First-principles data

[r2SCAN+rVV10] Ni2AsS2 [P63/mmc]: permittivity at 633 nm (ε1) = 1.9, permittivity at 633 nm (ε2) = 19
[r2SCAN] DyCuSi [P6_3/mmc]: permittivity at 633 nm (ε1) = -8.2, permittivity at 633 nm (ε2) = 14
[r2SCAN] La2Ni4GaAs3 [P-4m2]: permittivity at 633 nm (ε1) = 5.0, permittivity at 633 nm (ε2) = 14
[r2SCAN] Ca4PdSn8 [Pmm2]: permittivity at 633 nm (ε1) = -11, permittivity at 633 nm (ε2) = 11
[r2SCAN] NbCo2Ir [P4/mmm]: permittivity at 633 nm (ε1) = 12, permittivity at 633 nm (ε2) = 51
[r2SCAN+rVV10] Sn5PSe4 [I4/mmm]: permittivity at 633 nm (ε1) = 15, permittivity at 633 nm (ε2) = 41
[r2SCAN+rVV10] In6SnBi2 [Amm2]: permittivity at 633 nm (ε1) = -24, permittivity at 633 nm (ε2) = 33
[r2SCAN] La2AgIn2 [C2/m]: permittivity at 633 nm (ε1) = -1.1, permittivity at 633 nm (ε2) = 18
[r2SCAN] Ca2Pd2Al3 [C2/m]: permittivity at 633 nm (ε1) = -6.5, permittivity at 633 nm (ε2) = 12
[r2SCAN] Sr2CuGa3Al4 [P-4m2]: permittivity at 633 nm (ε1) = 8.6, permittivity at 633 nm (ε2) = 27
[r2SCAN] SrMg2Ir2 [I4/mmm]: permittivity at 633 nm (ε1) = 11, permittivity at 633 nm (ε2) = 26
[r2SCAN+rVV10] La6SeS5 [C2/m]: permittivity at 633 nm (ε1) = -3.1, permittivity at 633 nm (ε2) = 2.0
[r2SCAN] CaY2Zn9 [R-3m]: permittivity at 633 nm (ε1) = -10, permittivity at 633 nm (ε2) = 10
[r2SCAN] CrSb2F [I4/mmm]: permittivity at 633 nm (ε1) = -2.2, permittivity at 633 nm (ε2) = 26
[r2SCAN] CaY2Sc [P4/mmm]: permittivity at 633 nm (ε1) = -7.0, permittivity at 633 nm (ε2) = 15
[r2SCAN] NiRhZnSn [F-43m]: permittivity at 633 nm (ε1) = -1.5, permittivity at 633 nm (ε2) = 11
[r2SCAN] HfZr2NiAu2Al3 [Amm2]: permittivity at 633 nm (ε1) = 3.9, permittivity at 633 nm (ε2) = 23
[r2SCAN] Hf2RhAl3 [R-3m]: permittivity at 633 nm (ε1) = -4.3, permittivity at 633 nm (ε2) = 19
[r2SCAN] Y6Ir5Au [Immm]: permittivity at 633 nm (ε1) = -7.7, permittivity at 633 nm (ε2) = 9.9
[r2SCAN] Sc2TiAlN [P4/mmm]: permittivity at 633 nm (ε1) = 13, permittivity at 633 nm (ε2) = 20
[r2SCAN] TiNbMn [I4mm]: permittivity at 633 nm (ε1) = 13, permittivity at 633 nm (ε2) = 40
[r2SCAN] Y2CoNiC [P4/mmm]: permittivity at 633 nm (ε1) = 0.01, permittivity at 633 nm (ε2) = 15
[r2SCAN] Y3Pd4Si4 [Immm]: permittivity at 633 nm (ε1) = -4.6, permittivity at 633 nm (ε2) = 8.9
[r2SCAN] inverse perovskite Sc3InN: permittivity at 633 nm (ε1) = 2.3, permittivity at 633 nm (ε2) = 21
[r2SCAN] NiSbS [P213]: permittivity at 633 nm (ε1) = 6.2, permittivity at 633 nm (ε2) = 16
[r2SCAN] CaGeSi [P2/m]: permittivity at 633 nm (ε1) = 19, permittivity at 633 nm (ε2) = 8.9
[r2SCAN] SrPt2Ge2 [I4/mmm]: permittivity at 633 nm (ε1) = -8.5, permittivity at 633 nm (ε2) = 9.4
[r2SCAN+rVV10] La4GeSe2S [Imma]: permittivity at 633 nm (ε1) = 3.1, permittivity at 633 nm (ε2) = 6.6
[r2SCAN] SrCaGaGe [Amm2]: permittivity at 633 nm (ε1) = 8.7, permittivity at 633 nm (ε2) = 18
[r2SCAN] Al5Si [P-62m]: permittivity at 633 nm (ε1) = -66, permittivity at 633 nm (ε2) = 22
[r2SCAN] Ac3Al4Sn2 [C2/m]: permittivity at 633 nm (ε1) = -1.4, permittivity at 633 nm (ε2) = 18
[r2SCAN] BaInGe2 [Pnma]: permittivity at 633 nm (ε1) = 8.5, permittivity at 633 nm (ε2) = 24